Calculated properties

zinc hexathiohypodiphosphate (Zn₂P₂S₆) in C2/m, monoclinic | hybrid DFT (HSE06) | calculated bandgap: 3.2 eV; vs experiment: optical gap = 3.4 eV
AlRe₂Zn in P4mm, tetragonal | DFT (r2SCAN) | enthalpy of formation: -0.1 eV per atom
As₂MnO₆ in P3̄1m, trigonal | r2SCAN+U | enthalpy of formation: -1.6 eV per atom
Ti13Si3B20 in P-6m2 | DFT (PBEsol) | G-modulus: 210 GPa | modulus of elasticity in tension: 483 GPa
BaIrTe₃ in Pnma, orthorhombic, (1 0 3) face | DFT (r2SCAN) | vacuum work function: 4.6 eV
Ge₈Mn₉Pd₁₀ in R3, rhombohedral | DFT (r2SCAN) | magnetization M: 1.3 μ_B/atom
IrRuY₂ in Pmma, orthorhombic | DFT (r2SCAN) | compression modulus: 96 GPa
ordered AgSn₀.₂₅Ge₀.₇₅PH₃I₂Br in P1, triclinic | hybrid DFT (HSE06) | calculated bandgap: 2.4 eV
Ba2LaFe3O8 in P4/mmm | r2SCAN+U | enthalpy of formation: -2.5 eV per atom
F₃NaOSn in Pnma, orthorhombic | hybrid DFT (HSE06) | calculated Eg^SOC: 4.95 eV | ΔE vs. competing phases: 97 meV atom⁻¹
WS2 in P-62c | vdW-DF3-opt2 | enthalpy of formation: -0.9 eV per atom; vs experiment: WS2 (C7, P63/mmc): formation enthalpy = -259.4 kJ/mol (298.15 K)
Al₇O₄₈Ta₁₆Ti in Fmm2, orthorhombic | DFT (r2SCAN) | calculated bandgap: 0.0 eV
Ba₃Ir₄KO₂₄Sr₄Ta₄ in P4̄2m, tetragonal | DFT (r2SCAN) | magnetization M: 0.0 μ_B/atom
monoclinic germanium(IV) oxide | the study of doping limits (r2SCAN, against HSE06's band edges) | p-type doping limit relative to the valence band maximum: 1.03 eV | n-type doping limit below the conduction band minimum: -1.22 eV
AgIrPr₂ in P2₁/m, monoclinic | DFT (r2SCAN) | G-modulus: 21 GPa | modulus of elasticity in tension: 57 GPa
ordered Ta₁.₅Nb₀.₅Si in Cmmm, orthorhombic, (1 3 1) face | DFT (PBEsol) | E_surf: 2.8 J m⁻²